* monoclinic Cu1 La1 O5 Ra1 Tl1 (P21): DFT-r2SCAN energy of the lowest non-ferromagnetic order relative to the ferromagnetic state -81 meV per magnetic atom
* CuNi4O5 (C2/m): r²SCAN+rVV10 energy of the lowest non-ferromagnetic order relative to the ferromagnetic state -98 meV per magnetic atom